{"formula": "MgSc2Ni", "sg": "P4/mmm", "case": "neutral Sc-on-Ni antisite, 32-atom cell", "xc": "r2SCAN meta-GGA", "density of states within about 0.4 eV of the Fermi level [states/eV per atom]": 0.778}